First-principles data

hexagonal Ti2Sn (space group P63/mmc), Sn-site Pd (PdSn), 1 in 12 by r2SCAN → substitution energy 0.51 eV
tetragonal CaIrNiP2 (space group I-4m2) by r2SCAN → volume 15.1 Å³/atom
tetragonal Au4Cu (space group I4/mmm), Au-site Pt (PtAu) (next to 8 Au and 4 Cu), 1 in 20 by r2SCAN → substitution energy -0.16 eV
trigonal Zr2Sn3S5Se5 (space group P3m1), neutral Zr vacancy (VZr) (next to 3 S and 3 Se), 45-atom cell, from the pure elements by LDA (remark: doubtful: it includes the strain energy of another functional's geometry) → formation energy 6.77 eV
K2OsBr6 (space group C2/m), (110) surface, 11.7 Å film by PET-OMat-S (machine-learned potential) → surface energy 0.04 J/m2
rhombohedral CdGaAsS (space group R3m) by PBEsol → formation energy -0.47 eV/atom
monoclinic Al2In4N4SbP (space group Cm) by MACE-MPA-0 (machine-learned potential) → bulk modulus 94 GPa
TiCo2P2 (space group P-3m1), (11-20) surface, 3.6 Å film by BEEF-vdW (remark: doubtful: it includes the strain energy of another functional's geometry) → surface energy 1.80 J/m2
trigonal Fe2Co (space group P-3m1), (10-10) face, 10.3 Å film by r2SCAN+rVV10 → magnetic moment 2.48 μB/atom
cubic triiron silicide (space group Fm-3m), Fe-site Zn (ZnFe) (next to 4 Fe and 4 Si), 1 in 24 by MACE-MPA-0 (machine-learned potential) → substitution energy 1.01 eV
ScGeTe (space group P4/nmm) by AM05 (remark: doubtful: it includes the strain energy of another functional's geometry) → formation energy -0.85 eV/atom
rhombohedral CuGePSe (space group R3m) by r2SCAN → formation energy -0.20 eV/atom
TeO2 (space group P212121) by evGW@r2SCAN → computed widest gap near the Fermi level 4.935 eV, computed gap between filled and empty levels 4.935 eV [observed: TeO2 (α, P41212): optical gap 3.75 eV]
orthorhombic LaYAuSi3 (space group Fmmm), neutral Si self-interstitial (Si_{i}), 24-atom cell, from the pure elements by r2SCAN+SOC (remark: doubtful: it includes the strain energy of another functional's geometry) → formation energy 2.60 eV
tetragonal Mg4Au3Ga (space group P4/mmm) by BEEF-vdW → density of states within about 0.4 eV of the Fermi level 0.282 states/eV per atom
monoclinic Ti5In2 (space group C2/m), In-site Tl (TlIn), 1 in 8 by r2SCAN+D3(BJ)+SOC → density of states within about 0.4 eV of the Fermi level 1.028 states/eV per atom